First-principles data

optB88-vdW run on La2CrO6 in C2/c, N-for-O substitution (N_O) (site 3 of 3), on 1 of 24 sublattice sites finished: net spin magnetic moment per cell = 1 μB, largest atomic spin magnetic moment = 0.815 μB